At the r2SCAN level, the (210) face of HfNi4Si2 (P42/mnm) (non-spin-polarized) shows a work function Φ of 4.35 eV.

At the r²SCAN+rVV10 level, the (110) face of CsCl-type RhIn shows a work function Φ of 4.77 eV.

At the r2SCAN level, Ag16MnAl7SiB7O32 (P1) shows a mass density of 6.01 g/cm3, an energy above the lowest-energy combination of other phases of 104 meV atom⁻¹ and a cohesive energy of 5.16 eV per atom.

At the r2SCAN level, Li10Mg9Ta4O24 (P1) shows a shear modulus G of 91 GPa and an E of 220 GPa.

According to PBEsol, the (001) face of ZrTaIr2SnSb (P-4m2) (remark: may be polar) has a surface energy σ of 2.20 J/m2.

According to r2SCAN, Ta2MoOs (Fm-3m) has a formation energy of -0.45 eV per atom.

According to r²SCAN+rVV10, SnSb2Te (R3m) has a cell volume per atom of 31.7 A^3/atom.

According to r2SCAN, NiZnP (P4/nmm) has a bulk modulus B of 140 GPa.

At the HSEsol level, Cu3PSe3S (Pmn21) shows a theoretical E_gap of 1.55 eV.

According to r2SCAN, CaLaAlTiO6 (R3) has a net magnetization of 0.00 μ_B/atom.

Measurements on Nb2O5 (phase not stated) find a band gap of 3.48 eV. At the HSE06 level, Nb2O5 (P42/m) shows a theoretical E_gap of 3.49 eV.

According to r2SCAN, LiBeSnPN4 (Pc) has a formation energy of -0.73 eV per atom.